## BaAu3In4 [P4/mmm]
r²SCAN results
nearest-neighbour spacing d(Au–Au): 2.79 Å
nearest-neighbour bond length d(Au–In): 2.84 Å
nearest-neighbour bond length d(Ba–Au): 3.58 Å

## tetragonal V$_2$Rh$_9$Pt [P4/mmm]
r²SCAN results
real part of the dielectric function at 633 nm: -27
ε″(633 nm): 45